{"formula": "monoclinic AgSSeY", "sg": "P2₁", "case": "at 2 GPa", "xc": "DD-r²SCANH", "calculated band gap Eg [eV]": 2.05}
{"formula": "tetragonal CdO₆Sn₂Zn₃", "sg": "P4mm", "xc": "mTASK", "calculated band gap Eg [eV]": 0.46}
{"formula": "hexagonal S₂Se₂TiV", "sg": "P-6m2", "xc": "rVV10", "crystallographic density Dx [g/cm³]": 4.378, "⟨dNN⟩ [Å]": 2.496, "unit-cell parameter a [Å]": 3.370, "cell parameter along the c axis [Å]": 12.37, "average of the 6 shortest interatomic distances from the Ti site [Å]": 2.561}
{"formula": "hexagonal BiC₂ZnZr₄", "sg": "P-6m2", "xc": "HSE06", "calculated band gap Eg [eV]": 0.00}